Simulation summary

compound & case & functional & remark & result \\
\hline
Ru at the coincidence-site interface formed by Mo(110) and 3C-SiC(111) with Si termination & solute at the most open of the Mo sites, 0.84 nm² of interface per solute, matching 6:5 surface unit cells, rotated 19.5°, SiC at 2.3% and 0.2% strain & r2SCAN & not checked against measurements; an idealized interface, with no sites tried inside the SiC & dopant or impurity segregation energy, bulk Mo substitutional site as zero (negative if trapped) -0.69 eV \\
silver at the coincidence-lattice interface of molybdenum (110) with the oxygen-terminated (0001) face of α-quartz SiO$_{2}$ & solute occupying the most compressed Mo site, one per 1.19 nm², surface cells matched 17:6, rotated by 4.7°, SiO$_{2}$ strained -0.9% and -4.3% & r2SCAN & not checked against measurements; an idealized interface, with no sites tried inside the SiO2; the partner has distorted & dopant or impurity segregation energy, bulk Mo substitutional site as zero (negative if trapped) -0.82 eV \\
Sn at the Mo(110)/TaN(0001) coincidence interface with Ta-terminated WC-type TaN & solute occupying the most compressed Mo site, one per 1.05 nm², surface cells matched 15:14, rotated by 0.4°, TaN strained 1.4% and -0.7% & r2SCAN & not checked against measurements; an idealized interface, with no sites tried inside the TaN & dopant or impurity segregation energy, bulk Mo substitutional site as zero (negative if trapped) 0.08 eV \\
interfacial La in the Mo(110)/Al$_{2}$O$_{3}$(0001) coincidence interface (alpha polymorph of Al$_{2}$O$_{3}$, Al-terminated) & 0.77 nm² of interface per solute atom, surface cell ratio 11:4, relative rotation 7.1°, residual Al$_{2}$O$_{3}$ strain 2.4% / -3.9% & r2SCAN & not checked against measurements; an idealized interface, with no sites tried inside the Al2O3; the cell's two interfaces act on each other across the thin layer; a lower, rearranged form isn't counted & ΔE$_{seg}$ for the most stable segregation site, bulk Mo substitutional reference (negative = attractive) -4.00 eV \\
bcc Mo Σ11 (332)[1$\bar{1}$0] symmetric tilt grain boundary containing Sc & solute swapped for a Mo atom 2.5 Å from the plane of the boundary, one per 0.93 nm² of boundary area & r2SCAN & this method missed its lab check & dopant or impurity segregation energy, bulk Mo substitutional site as zero (negative if trapped) -0.24 eV \\
Ni dopant at the coincidence-site-lattice interface between Mo(110) and two stacked graphene sheets & solute at the most compressed Mo position (substitutional), 1.12 nm² per solute, 16:22 matched surface cells, 6.2° in-plane twist, -0.1% and -2.6% strain on graphene & r²SCAN+rVV10 & not checked against measurements; an idealized interface, with no sites tried inside the graphene & dopant or impurity segregation energy, bulk Mo substitutional site as zero (negative if trapped) -0.98 eV \\
cobalt at the coincidence-lattice interface of molybdenum (110) with the nitrogen-terminated (111) face of TiN & solute occupying the most compressed Mo site, one per 0.98 nm², surface cells matched 14:13, rotated by 0.8°, TiN strained 0.2% and -2.7% & r2SCAN & not checked against measurements; an idealized interface, with no sites tried inside the TiN & dopant or impurity segregation energy, bulk Mo substitutional site as zero (negative if trapped) 0.40 eV \\
Ge at the Mo(110)/β-Si$_{3}$N$_{4}$(0001) coincidence interface & 1.05 nm² of interface per solute atom, surface cell ratio 15:2, relative rotation 19.5°, residual Si$_{3}$N$_{4}$ strain 3.6% / 1.5% & RPBE & not checked against measurements; an idealized interface, with no sites tried inside the Si3N4 & ΔE$_{seg}$ for the most stable segregation site, bulk Mo substitutional reference (negative = attractive) -0.97 eV \\